Relaxed structures from a DFT study of C on Si's site near the interface of Al2O3 on 4H-SiC(0001)

They can include metastable forms and reference structures, such as a clean host or a free molecule. Learned potentials proposed many of the starting structures, and made any amorphous part.

A periodic cell (Al50C76H4O81Si74, charge +1, net moment 1 μB), relaxed in r2SCAN:
285
Lattice="11.0974 0 0 -0.4268 11.0892 0 0.2194 0.2714 24.2736" pbc="T T T"
C 8.175 0.775 0.121
C 10.328 3.062 0.221
C 7.316 3.726 0.202
C 4.281 4.42 0.175
C 6.485 6.636 0.219
C 0.438 8.189 0.215
C 5.581 9.604 0.189
C 0.054 0.073 0.301
C 5.171 1.492 0.309
C 3.43 7.496 0.292
C 8.669 8.893 0.279
C 2.587 10.458 0.299
C 2.216 2.323 0.395
C 1.295 5.22 0.382
C 9.465 5.962 0.419
Si 6.483 0.243 0.799
Si 8.606 2.501 0.781
Si 5.609 3.246 0.824
Si 4.743 6.167 0.752
Si 6.878 8.375 0.804
Si 0.458 1.826 0.886
Si 7.737 5.429 0.883
Si 1.705 6.998 0.874
Si 3.924 9.185 0.916
Si 0.87 9.88 0.886
Si 8.994 10.664 0.858
Si 3.492 1.054 0.988
Si 2.644 4.05 1.015
Si 10.707 4.722 1.047
Si 9.914 7.68 0.989
C 6.466 0.274 2.724
C 8.601 2.504 2.72
C 5.604 3.24 2.732
C 4.751 6.194 2.698
C 3.475 1.041 2.835
C 0.493 1.795 2.786
C 7.745 5.453 2.771
C 1.765 6.951 2.8
C 9.883 7.687 2.848
C 6.883 8.406 2.751
C 3.893 9.172 2.805
C 0.91 9.913 2.783
C 9.013 10.648 2.762
C 2.633 4.033 2.882
C 10.724 4.727 2.881
Si 1.754 0.547 3.418
Si 9.867 1.288 3.392
Si 6.895 2.006 3.353
Si 3.921 2.774 3.434
Si 9.002 4.216 3.421
Si 6.034 4.963 3.355
Si 3.096 5.773 3.444
Si 8.16 7.18 3.406
Si 5.159 7.882 3.392
Si 2.178 8.684 3.416
Si 10.293 9.426 3.417
Si 7.304 10.136 3.38
Si 4.346 10.888 3.412
Si 0.919 3.507 3.464
Si 0.067 6.46 3.458
C 6.14 4.868 5.215
C 1.755 0.552 5.309
C 9.869 1.29 5.295
C 6.888 2 5.267
C 3.909 2.766 5.319
C 0.945 3.533 5.34
C 9.022 4.228 5.311
C 0.078 6.458 5.336
C 8.157 7.192 5.3
C 2.171 8.692 5.313
C 10.289 9.43 5.306
C 7.274 10.114 5.282
C 4.328 10.875 5.302
C 3.245 5.834 5.406
C 5.08 7.736 5.382
Si 6.455 0.284 5.92
Si 3.461 1.035 5.932
Si 0.485 1.789 5.941
Si 8.58 2.511 5.926
Si 5.615 3.239 5.921
Si 7.745 5.476 5.925
Si 9.867 7.707 5.932
Si 6.851 8.385 5.944
Si 0.889 9.926 5.94
Si 8.995 10.647 5.922
Si 2.666 4.029 5.964
Si 10.729 4.736 5.952
Si 1.756 6.994 5.97
Si 3.857 9.175 5.952
C 4.475 6.485 6.063
C 4.707 6.264 7.577
C 6.439 0.307 7.799
C 3.458 1.051 7.809
C 0.475 1.784 7.821
C 8.566 2.524 7.813
C 5.606 3.28 7.796
C 2.602 4.007 7.826
C 10.707 4.742 7.828
C 7.722 5.492 7.795
C 1.744 6.959 7.834
C 9.856 7.712 7.804
C 6.866 8.452 7.808
C 3.877 9.191 7.824
C 0.899 9.912 7.82
C 8.998 10.665 7.804
Si 8.134 0.798 8.445
Si 5.168 1.55 8.43
Si 10.275 3.007 8.444
Si 4.311 4.517 8.38
Si 9.428 5.995 8.449
Si 6.437 6.728 8.39
Si 3.431 7.484 8.444
Si 8.574 8.942 8.445
Si 10.712 11.143 8.443
Si 2.184 2.279 8.454
Si 7.306 3.783 8.453
Si 1.313 5.229 8.468
Si 0.455 8.192 8.464
Si 5.59 9.68 8.464
Si 2.594 10.431 8.466
C 8.112 0.793 10.336
C 5.168 1.565 10.295
C 10.264 2.995 10.322
C 4.324 4.52 10.285
C 9.442 6.011 10.313
C 6.434 6.714 10.283
C 3.452 7.448 10.329
C 0.471 8.172 10.349
C 8.563 8.946 10.316
C 10.719 11.127 10.324
C 2.194 2.292 10.358
C 7.314 3.807 10.361
C 1.314 5.214 10.364
C 5.576 9.672 10.356
C 2.6 10.434 10.361
Si 0.47 1.773 10.913
Si 8.546 2.515 10.904
Si 5.613 3.285 10.91
Si 2.622 4.02 10.936
Si 10.672 4.736 10.949
Si 4.756 6.231 10.93
Si 8.987 10.665 10.917
Si 6.399 0.31 10.982
Si 3.482 1.077 10.966
Si 7.761 5.556 11.015
Si 1.74 6.927 10.965
Si 9.843 7.729 10.969
Si 6.857 8.431 10.977
Si 3.874 9.178 10.955
Si 0.897 9.891 10.963
H 0.508 1.727 12.386
H 4.736 6.202 12.419
O 10.556 4.683 12.53
O 9.063 10.742 12.548
O 6.175 0.358 12.609
O 3.628 1.16 12.639
O 8.426 2.458 12.562
O 5.594 3.213 12.58
O 2.789 4.037 12.612
O 7.946 5.742 12.639
O 1.835 6.884 12.622
O 9.731 7.902 12.618
O 6.883 8.291 12.573
O 3.762 9.257 12.602
O 0.882 9.685 12.603
Al 4.248 10.826 13.479
Al 4.011 2.912 13.562
Al 8.083 7.439 13.551
Al 9.362 4.093 13.679
Al 1.992 8.487 13.688
Al 10.158 9.433 13.705
Al 9.566 1.043 13.765
Al 6.898 2.371 13.752
Al 2.554 5.43 13.936
O 10.334 2.617 14.133
O 10.489 11.121 14.409
O 7.959 1.035 14.605
O 5.146 1.963 14.631
O 7.735 3.781 14.582
O 8.672 8.925 14.61
O 2.71 10.144 14.592
O 3.932 4.401 14.727
O 2.87 7.091 14.726
O 0.456 8.743 14.776
O 2.045 1.702 14.869
Al 1.103 11.078 14.875
O 1.261 4.563 14.952
Al 0.71 2.815 15.062
O 9.761 5.231 15.052
O 5.153 10.466 15.127
O 7.615 6.826 15.232
Al 7.935 5.143 15.729
Al 6.688 11.181 15.779
Al 0.134 5.502 15.98
Al 3.826 9.62 16.064
Al 4.743 1.39 16.243
Al 8.142 8.387 16.22
Al 4.445 4.405 16.416
Al 2.842 7.169 16.488
O 10.961 2.391 16.633
O 0.978 6.893 16.637
Al 0.373 8.619 16.606
O 0.592 10.689 16.613
O 6.238 4.389 16.752
O 4.534 8.009 16.817
O 2.311 8.89 16.842
O 6.402 1.385 16.891
O 7.363 10.015 16.902
O 3.471 11.13 17.015
O 4.055 2.785 17.132
O 9.702 8.465 17.145
O 8.884 5.064 17.317
O 3.257 5.541 17.263
Al 0.237 0.95 17.57
O 0.346 4.705 17.633
Al 6.854 2.95 17.689
O 7.294 7.444 17.713
Al 10.038 3.571 17.752
Al 1.925 10.449 17.854
O 8.533 2.621 18.087
Al 5.63 7.778 18.198
O 1.85 1.105 18.383
Al 1.879 5.174 18.408
Al 8.646 6.476 18.36
O 9.663 11.217 18.548
Al 3.286 2.122 18.577
O 0.58 9.074 18.619
Al 7.121 10.309 18.687
O 5.545 9.476 18.892
Al 9.897 9.076 18.972
O 10.639 2.611 19.232
O 2.385 3.563 19.201
O 2.704 9.99 19.343
Al 9.153 1.458 19.401
O 6.164 3.455 19.354
O 9.827 7.239 19.418
O 4.604 1.185 19.475
O 5.362 6.455 19.508
O 7.37 0.809 19.558
O 8.189 9.299 19.616
O 1.696 6.439 19.678
Al 4.311 10.468 19.675
O 8.139 5.505 19.766
Al 1.782 8.423 19.834
Al 6.478 5.111 19.937
Al 1.022 2.833 20.11
Al 5.928 2.04 20.447
O 3.374 8.122 20.623
Al 9.442 6.283 20.919
Al 4.431 6.884 21.046
O 10.205 9.69 20.97
O 1.524 1.364 21.05
O 9.624 1.154 21.203
O 0.694 4.176 21.19
Al 1.517 5.813 21.424
Al 8.514 9.178 21.411
O 4.512 10.325 21.442
Al 11.163 0.256 21.493
O 1.369 9.104 21.524
O 4.427 2.551 21.608
O 3.43 5.467 21.602
O 11.033 6.842 21.736
O 8.289 7.388 21.712
O 7.211 2.332 21.79
O 6.45 5.138 21.779
O 5.728 7.871 21.855
O 9.262 4.684 22.015
Al 3.028 9.327 22.048
O 7.268 10.352 21.975
Al 2.992 1.436 22.133
Al 8.264 0.934 22.376
Al 7.668 3.95 22.506
Al -0.007 8.526 22.523
Al 5.752 9.588 22.489
Al 3.943 4.059 22.613
Al 6.888 6.777 22.561
Al 10.856 4.195 22.731
O 3.525 8.048 23.144
O 9.357 9.133 23.136
O 2.766 10.955 23.052
O 0.389 0.342 23.151
O 2.615 2.812 23.194
O 1.242 5.251 23.227
H 5.359 1.746 23.488
H 9.749 6.287 23.606

A periodic cell (Al50C76H4O81Si74, charge +1, net moment 1 μB), relaxed in r2SCAN:
285
Lattice="11.0974 0 0 -0.4268 11.0892 0 0.2194 0.2714 24.2736" pbc="T T T"
C 8.17 0.785 0.122
C 10.317 3.067 0.221
C 7.303 3.737 0.215
C 4.271 4.431 0.177
C 6.475 6.647 0.222
C 0.427 8.192 0.212
C 5.576 9.619 0.186
C 0.048 0.079 0.286
C 5.168 1.514 0.324
C 3.417 7.51 0.28
C 8.666 8.9 0.269
C 2.578 10.471 0.288
C 2.207 2.331 0.382
C 1.278 5.223 0.376
C 9.443 5.965 0.436
Si 6.479 0.256 0.807
Si 8.597 2.509 0.791
Si 4.734 6.178 0.76
Si 6.876 8.385 0.805
Si 0.454 1.832 0.888
Si 5.602 3.268 0.854
Si 7.712 5.436 0.915
Si 1.699 7.001 0.881
Si 3.923 9.193 0.92
Si 0.869 9.877 0.889
Si 8.988 10.668 0.861
Si 3.488 1.064 0.991
Si 2.637 4.051 1.015
Si 9.906 7.682 0.994
Si 10.691 4.724 1.056
C 6.46 0.293 2.727
C 8.589 2.516 2.724
C 4.726 6.218 2.683
C 6.887 8.423 2.734
C 3.468 1.047 2.833
C 0.484 1.797 2.782
C 5.592 3.277 2.768
C 7.707 5.464 2.807
C 1.754 6.951 2.794
C 9.877 7.694 2.847
C 3.89 9.183 2.798
C 0.907 9.915 2.777
C 9.012 10.658 2.759
C 2.614 4.029 2.866
C 10.704 4.732 2.885
Si 1.75 0.549 3.422
Si 9.859 1.297 3.396
Si 6.882 2.029 3.369
Si 3.907 2.778 3.445
Si 8.979 4.228 3.436
Si 5.98 5.016 3.422
Si 8.155 7.194 3.417
Si 5.171 7.896 3.397
Si 2.182 8.68 3.422
Si 10.291 9.43 3.422
Si 7.302 10.15 3.381
Si 4.343 10.894 3.42
Si 0.905 3.51 3.466
Si 3.082 5.761 3.451
Si 0.061 6.464 3.466
C 1.752 0.55 5.308
C 9.859 1.301 5.295
C 6.862 2.056 5.274
C 3.894 2.758 5.322
C 0.92 3.53 5.337
C 8.968 4.253 5.319
C 0.088 6.458 5.337
C 8.167 7.207 5.304
C 5.126 7.748 5.344
C 2.181 8.683 5.308
C 10.293 9.434 5.306
C 7.278 10.141 5.278
C 4.329 10.866 5.301
C 5.872 5.13 5.354
C 3.234 5.789 5.375
Si 6.446 0.309 5.916
Si 3.466 1.026 5.931
Si 0.479 1.789 5.941
Si 8.565 2.526 5.931
Si 5.58 3.31 5.929
Si 2.653 4.03 5.949
Si 10.704 4.745 5.949
Si 7.678 5.508 5.934
C 4.742 6.223 5.93
Si 9.879 7.704 5.933
Si 6.851 8.398 5.928
Si 3.897 9.124 5.933
Si 0.901 9.915 5.938
Si 8.996 10.654 5.921
Si 1.81 6.957 5.955
C 4.749 6.223 7.605
C 6.446 0.301 7.796
C 3.465 1.04 7.807
C 0.48 1.778 7.82
C 8.57 2.52 7.815
C 5.611 3.27 7.804
C 2.615 4 7.821
C 10.713 4.736 7.826
C 7.735 5.489 7.803
C 1.759 6.949 7.826
C 9.868 7.707 7.804
C 6.873 8.44 7.803
C 3.889 9.175 7.814
C 0.908 9.905 7.816
C 9.005 10.66 7.802
Si 8.138 0.793 8.443
Si 5.174 1.543 8.427
Si 2.193 2.276 8.449
Si 10.281 3.004 8.444
Si 4.33 4.516 8.392
Si 9.436 5.991 8.447
Si 6.438 6.709 8.403
Si 3.478 7.439 8.406
Si 8.577 8.934 8.44
Si 10.721 11.136 8.439
Si 7.31 3.782 8.456
Si 1.327 5.224 8.459
Si 0.475 8.18 8.455
Si 5.595 9.666 8.455
Si 2.608 10.412 8.456
C 8.118 0.785 10.335
C 5.176 1.556 10.294
C 10.271 2.988 10.322
C 4.331 4.507 10.298
C 9.452 6.005 10.313
C 6.447 6.706 10.299
C 3.466 7.434 10.314
C 0.484 8.164 10.344
C 8.572 8.94 10.313
C 10.728 11.119 10.32
C 2.202 2.282 10.355
C 7.322 3.801 10.365
C 1.324 5.205 10.358
C 5.585 9.661 10.352
C 2.61 10.423 10.355
Si 0.479 1.764 10.91
Si 8.554 2.507 10.904
Si 5.62 3.275 10.913
Si 2.63 4.01 10.935
Si 10.686 4.73 10.947
Si 4.764 6.222 10.935
Si 3.881 9.158 10.945
Si 8.996 10.657 10.914
Si 6.406 0.297 10.98
Si 3.491 1.065 10.963
Si 7.775 5.548 11.023
Si 1.759 6.918 10.954
Si 9.857 7.722 10.966
Si 6.868 8.422 10.98
Si 0.908 9.882 10.957
H 0.514 1.717 12.384
H 4.737 6.196 12.425
O 10.571 4.679 12.53
O 9.07 10.739 12.545
O 6.179 0.341 12.607
O 3.635 1.15 12.638
O 8.432 2.45 12.562
O 5.604 3.204 12.583
O 2.789 4.025 12.614
O 7.972 5.727 12.649
O 1.847 6.876 12.615
O 9.742 7.9 12.616
O 6.897 8.286 12.578
O 3.759 9.243 12.597
O 0.889 9.685 12.598
Al 4.25 10.814 13.471
Al 4.017 2.908 13.56
Al 8.098 7.435 13.552
Al 9.364 4.103 13.673
Al 2.005 8.483 13.676
Al 10.165 9.435 13.697
Al 9.568 1.047 13.758
Al 6.903 2.373 13.756
Al 2.558 5.429 13.926
O 10.335 2.622 14.133
O 10.49 11.124 14.407
O 7.962 1.035 14.604
O 5.152 1.967 14.634
O 7.74 3.781 14.585
O 8.684 8.921 14.61
O 2.718 10.14 14.59
O 3.936 4.402 14.723
O 2.873 7.09 14.723
O 0.466 8.749 14.771
O 2.047 1.696 14.871
Al 1.106 11.071 14.866
O 1.267 4.562 14.95
Al 0.714 2.813 15.057
O 9.763 5.237 15.052
O 5.154 10.466 15.127
O 7.618 6.828 15.234
Al 7.938 5.145 15.728
Al 6.688 11.183 15.777
Al 0.14 5.502 15.974
Al 3.827 9.62 16.062
Al 4.743 1.389 16.241
Al 8.145 8.388 16.217
Al 4.445 4.405 16.411
Al 2.844 7.17 16.484
O 10.962 2.393 16.632
O 0.98 6.894 16.635
Al 0.376 8.621 16.599
O 0.594 10.684 16.61
O 6.236 4.391 16.752
O 4.536 8.01 16.815
O 2.314 8.89 16.846
O 6.4 1.383 16.893
O 7.365 10.017 16.9
O 3.473 11.129 17.018
O 4.054 2.786 17.13
O 9.704 8.466 17.145
O 8.881 5.064 17.318
O 3.258 5.542 17.262
Al 0.237 0.945 17.557
O 0.345 4.707 17.629
Al 6.853 2.952 17.684
Al 10.037 3.573 17.748
O 7.295 7.447 17.715
Al 1.925 10.45 17.852
O 8.531 2.62 18.08
Al 5.631 7.782 18.196
O 1.846 1.108 18.379
Al 1.877 5.178 18.403
Al 8.645 6.476 18.359
O 9.665 11.225 18.548
Al 3.281 2.125 18.573
O 0.579 9.076 18.619
Al 7.119 10.316 18.683
O 5.543 9.481 18.892
Al 9.896 9.077 18.966
O 10.629 2.626 19.239
O 2.381 3.567 19.201
O 2.698 9.998 19.349
Al 9.153 1.465 19.398
O 6.166 3.459 19.353
O 9.823 7.243 19.42
O 4.6 1.192 19.477
O 5.362 6.459 19.508
O 7.367 0.814 19.561
O 8.188 9.307 19.612
O 1.692 6.441 19.678
Al 4.308 10.475 19.67
O 8.137 5.509 19.769
Al 1.779 8.424 19.829
Al 6.477 5.113 19.937
Al 1.016 2.839 20.107
Al 5.93 2.043 20.444
O 3.373 8.126 20.617
Al 9.434 6.287 20.92
O 1.521 1.367 21.047
Al 4.429 6.887 21.042
O 10.204 9.692 20.97
O 9.622 1.157 21.204
O 0.689 4.178 21.193
Al 1.511 5.815 21.42
Al 8.51 9.185 21.406
O 4.507 10.332 21.439
Al 11.161 0.258 21.484
O 1.365 9.102 21.522
O 4.428 2.557 21.61
O 3.425 5.473 21.604
O 11.026 6.841 21.739
O 8.282 7.396 21.714
O 7.207 2.339 21.795
O 6.443 5.145 21.782
O 5.719 7.877 21.86
O 9.251 4.69 22.021
Al 3.025 9.333 22.037
O 7.265 10.358 21.974
Al 2.993 1.445 22.124
Al 8.26 0.941 22.375
Al 7.657 3.957 22.517
Al -0.013 8.526 22.518
Al 5.748 9.598 22.487
Al 3.944 4.066 22.613
Al 6.882 6.784 22.564
Al 10.846 4.2 22.73
O 2.756 10.963 23.049
O 0.384 0.349 23.147
O 3.511 8.057 23.14
O 9.355 9.141 23.132
O 2.608 2.818 23.187
O 1.231 5.257 23.229
H 5.363 1.786 23.503
H 9.702 6.282 23.621

A periodic cell (Al50C76H4O81Si74, charge -1, net moment 1 μB), relaxed in r2SCAN:
285
Lattice="11.0974 0 0 -0.4268 11.0892 0 0.2194 0.2714 24.2736" pbc="T T T"
C 8.179 0.787 0.141
C 10.341 3.104 0.242
C 7.317 3.737 0.245
C 4.287 4.452 0.172
C 6.494 6.664 0.194
C 0.467 8.221 0.169
C 5.606 9.617 0.245
C 0.04 0.127 0.316
C 5.183 1.519 0.325
C 3.476 7.547 0.307
C 8.685 8.91 0.292
C 2.225 2.347 0.369
C 1.306 5.264 0.404
C 9.464 5.985 0.444
C 2.647 10.403 0.555
Si 6.493 0.263 0.821
Si 8.619 2.516 0.801
Si 4.758 6.197 0.752
Si 6.902 8.398 0.824
Si 0.471 1.863 0.898
Si 5.606 3.274 0.855
Si 7.729 5.451 0.905
Si 1.737 7.038 0.866
Si 0.891 9.92 0.861
Si 9.002 10.685 0.894
Si 3.496 1.055 0.962
Si 2.65 4.066 1.011
Si 9.934 7.706 0.984
Si 3.97 9.197 1.02
Si 10.715 4.753 1.072
C 6.471 0.307 2.749
C 8.607 2.526 2.74
C 4.749 6.23 2.69
C 3.482 1.072 2.839
C 0.501 1.819 2.799
C 5.604 3.288 2.776
C 7.724 5.478 2.808
C 1.781 6.982 2.792
C 9.905 7.709 2.848
C 6.908 8.424 2.76
C 0.901 9.933 2.787
C 9.012 10.665 2.792
C 2.631 4.046 2.871
C 10.723 4.753 2.903
C 3.932 9.184 2.885
Si 1.764 0.566 3.421
Si 9.873 1.308 3.406
Si 6.894 2.042 3.375
Si 3.917 2.794 3.449
Si 8.995 4.243 3.438
Si 5.996 5.028 3.422
Si 3.099 5.78 3.446
Si 8.18 7.205 3.421
Si 5.197 7.9 3.43
Si 2.194 8.708 3.434
Si 10.301 9.446 3.433
Si 7.307 10.16 3.399
Si 4.352 10.917 3.44
Si 0.921 3.527 3.473
Si 0.087 6.487 3.467
C 1.764 0.562 5.317
C 9.871 1.311 5.31
C 6.875 2.069 5.288
C 3.906 2.773 5.334
C 0.934 3.544 5.349
C 8.982 4.265 5.327
C 0.107 6.474 5.345
C 8.187 7.217 5.316
C 2.188 8.699 5.327
C 10.302 9.444 5.323
C 7.284 10.15 5.3
C 4.339 10.885 5.325
C 5.887 5.14 5.365
C 3.247 5.804 5.381
C 5.145 7.751 5.371
Si 6.456 0.321 5.928
Si 3.477 1.04 5.938
Si 0.493 1.799 5.945
Si 8.578 2.537 5.936
Si 5.593 3.322 5.935
Si 7.693 5.517 5.94
C 4.76 6.231 5.94
Si 9.896 7.713 5.942
Si 6.868 8.404 5.941
Si 3.911 9.134 5.939
Si 0.912 9.928 5.945
Si 9.007 10.662 5.931
Si 2.668 4.044 5.952
Si 10.72 4.758 5.952
Si 1.827 6.971 5.962
C 4.759 6.231 7.622
C 6.455 0.312 7.811
C 3.472 1.052 7.819
C 0.489 1.789 7.829
C 8.579 2.531 7.827
C 5.62 3.28 7.815
C 2.624 4.013 7.831
C 10.722 4.748 7.835
C 7.745 5.498 7.816
C 1.769 6.961 7.839
C 9.879 7.716 7.818
C 6.885 8.448 7.82
C 3.9 9.186 7.827
C 0.915 9.917 7.829
C 9.014 10.67 7.816
Si 8.149 0.801 8.449
Si 5.183 1.553 8.431
Si 10.291 3.014 8.447
Si 4.34 4.524 8.399
Si 6.449 6.716 8.412
Si 3.49 7.448 8.412
Si 8.589 8.94 8.45
Si 10.73 11.145 8.448
Si 2.201 2.286 8.451
Si 7.319 3.79 8.464
Si 1.336 5.234 8.463
Si 9.446 5.999 8.456
Si 0.485 8.19 8.463
Si 5.607 9.676 8.463
Si 2.618 10.421 8.458
C 8.127 0.792 10.343
C 5.18 1.565 10.301
C 10.277 2.996 10.328
C 4.336 4.515 10.309
C 9.456 6.012 10.328
C 6.453 6.714 10.312
C 3.473 7.444 10.325
C 8.579 8.945 10.327
C 10.733 11.128 10.335
C 2.206 2.29 10.36
C 7.326 3.806 10.381
C 1.326 5.213 10.369
C 0.488 8.175 10.357
C 5.594 9.674 10.368
C 2.617 10.43 10.359
Si 0.483 1.775 10.915
Si 8.561 2.511 10.908
Si 5.62 3.282 10.923
Si 2.633 4.017 10.935
Si 4.768 6.232 10.942
Si 9.002 10.662 10.923
Si 6.412 0.313 10.984
Si 3.493 1.07 10.959
Si 10.686 4.736 10.958
Si 7.776 5.557 11.031
Si 1.762 6.929 10.955
Si 9.86 7.731 10.978
Si 6.873 8.431 10.99
Si 3.888 9.172 10.951
Si 0.916 9.894 10.966
H 0.517 1.733 12.39
H 4.738 6.202 12.433
O 10.556 4.664 12.541
O 6.194 0.388 12.621
O 3.627 1.148 12.634
O 8.439 2.434 12.568
O 5.593 3.193 12.597
O 2.786 4.024 12.616
O 1.844 6.882 12.616
O 9.74 7.901 12.632
O 6.898 8.293 12.589
O 3.775 9.261 12.604
O 0.91 9.704 12.611
O 9.067 10.731 12.559
O 7.962 5.733 12.661
Al 4.263 10.833 13.494
Al 3.999 2.887 13.561
Al 8.077 7.427 13.577
Al 6.888 2.32 13.737
Al 9.345 4.083 13.682
Al 2.021 8.484 13.673
Al 10.139 9.417 13.725
Al 9.558 1.035 13.776
Al 2.558 5.418 13.927
O 10.323 2.608 14.157
O 10.472 11.105 14.433
O 7.953 1.015 14.617
O 5.098 1.906 14.634
O 7.712 3.754 14.565
O 8.667 8.887 14.641
O 2.729 10.128 14.601
O 3.915 4.368 14.732
O 2.886 7.078 14.71
O 0.475 8.742 14.766
O 2.029 1.67 14.867
O 1.251 4.557 14.932
Al 1.103 11.034 14.854
Al 0.711 2.805 15.068
O 9.728 5.224 15.057
O 5.176 10.427 15.118
O 7.567 6.812 15.253
Al 7.862 5.117 15.72
Al 6.683 11.166 15.804
Al 0.12 5.51 15.941
Al 3.857 9.593 16.067
Al 4.697 1.37 16.265
Al 8.095 8.369 16.265
Al 4.417 4.376 16.424
Al 2.885 7.163 16.472
O 1.004 6.878 16.604
Al 0.397 8.605 16.597
O 0.614 10.637 16.601
O 10.996 2.406 16.653
O 6.203 4.337 16.706
O 4.567 8.002 16.759
O 6.354 1.352 16.88
O 2.339 8.866 16.87
O 7.403 10.029 16.923
O 3.483 11.083 17.036
O 9.709 8.444 17.121
O 4.02 2.763 17.165
O 3.243 5.528 17.241
O 8.77 5.044 17.307
Al 0.257 0.916 17.503
Al 6.838 2.906 17.64
O 0.269 4.734 17.584
Al 9.961 3.588 17.711
O 7.22 7.494 17.79
O 8.51 2.543 17.935
Al 1.938 10.434 17.88
O 1.849 1.078 18.341
Al 1.817 5.2 18.342
Al 5.43 7.778 18.329
Al 8.512 6.417 18.388
O 10.113 0.227 18.511
Al 3.226 2.134 18.625
O 0.606 8.979 18.588
Al 7.177 10.296 18.721
Al 9.94 8.907 18.918
O 5.587 9.545 18.913
O 2.28 3.596 19.142
O 10.438 2.826 19.298
O 6.201 3.356 19.317
Al 9.141 1.482 19.375
O 5.521 6.223 19.449
O 9.762 7.161 19.393
O 4.551 1.148 19.535
O 3.749 7.844 19.527
O 2.617 10.016 19.452
O 7.368 0.815 19.553
O 1.617 6.412 19.632
Al 1.976 8.275 19.636
O 8.356 9.386 19.67
Al 4.27 10.411 19.727
O 8.194 5.362 19.79
Al 6.549 4.946 19.989
Al 0.849 3.061 20.081
Al 5.943 1.984 20.431
Al 4.433 6.828 20.757
Al 9.382 6.222 20.93
O 1.311 1.631 20.964
O 9.574 1.036 21.15
O 10.465 9.65 21.135
O 0.655 4.357 21.203
Al 1.464 6.009 21.436
Al 11.215 0.337 21.528
O 4.367 2.68 21.523
O 1.752 8.354 21.474
Al 8.572 9.182 21.473
O 4.425 10.152 21.48
O 3.395 5.604 21.581
O 8.22 7.377 21.658
O 7.184 2.269 21.818
O 6.464 5.04 21.808
O 10.885 6.807 21.766
O 5.627 7.743 21.751
Al 2.85 1.621 21.926
O 7.201 10.249 22.009
O 9.227 4.651 22.069
Al 2.869 9.545 22.243
O 2.126 11.077 22.347
Al 8.258 0.846 22.384
Al 6.831 6.727 22.515
Al 0.041 8.465 22.459
Al 7.665 3.879 22.565
Al 3.92 4.157 22.587
Al 5.635 9.424 22.56
Al 10.861 4.284 22.761
O 11.122 0.541 23.201
O 2.598 2.883 23.169
O 1.246 5.35 23.245
O 3.74 8.363 23.218
O 9.353 9.08 23.157
H 5.372 1.792 23.502
H 9.72 6.303 23.63
